Simulation summary

Crystal & Functional & Φ$_{m}$,eff [eV] \\
\hline
TiC/HfO$_{2}$ (3 nm)/SiO$_{2}$ (0.7 nm) gate stack with 3 vacancies in the oxygen plane, 4 vacancies in the contact plane and 2 O in the second plane & PBEsol interface line-up with HSE06 oxide band edges & 4.71 \\
HfN-gated stack (high-k: 2.4 nm HfO$_{2}$, IL: 0.5 nm SiO$_{2}$) with 2 N in the O plane & PBEsol interface line-up with HSE06 oxide band edges & 4.12 \\
MoC-gated HfO$_{2}$/SiO$_{2}$ stack (t_HfO$_{2}$ = 2.5 nm, t_SiO$_{2}$ = 0.7 nm) with 2 cap-plane Sc and 1 contact-plane Nb atoms & PBEsol interface line-up with HSE06 oxide band edges & 4.47 \\
ZrN-gated HfO$_{2}$/SiO$_{2}$ (t_HfO$_{2}$ = 2.3 nm, t_SiO$_{2}$ = 0.7 nm, Ti ×1 and Zr ×1 in cap plane, V$_{O}$ ×3 in O plane, vacancy ×4 in contact plane, O ×3 in 2nd plane) & PBEsol interface line-up with HSE06 oxide band edges & 4.03 \\
TiN/HfO$_{2}$ (2.75 nm)/SiO$_{2}$ (0.4 nm) gate stack with 2 Sc in the cap plane, 3 vacancies in the oxygen plane, 4 vacancies in the contact plane and 1 O in the second plane & PBEsol interface line-up with HSE06 oxide band edges & 4.80 \\